Calculated properties

r²SCAN run on W on the Ir site at the coincidence interface between IrAl(110) and O-terminated α-quartz SiO2(0001), most favorable segregation site, 1 solute per 1.27 nm², supercell with 10:6 surface cells, rotation angle 0°, in-plane strains in SiO2 of 1.4% and -0.6% (remark: an idealized interface, with no sites tried inside the SiO2; the partner has distorted; the host has moments that may be an artifact) finished: shortest W–Ir interatomic distance involving the solute = 2.55 Å, shortest W–Al interatomic distance involving the solute = 3.01 Å, shortest W–O interatomic distance involving the solute = 3.13 Å, Q_Bader(W solute) = 1.21 e, V_Voronoi of the W solute = 17.1 Å³